Calculated properties

1. MgIn2Se2Te2 (C2), -1.2% biaxial strain in the (001) plane: HSE06 maximum distance from Se to its first-shell neighbors 2.615 angstrom, out-of-plane strain ε_⊥ for the (001) orientation 0.826 %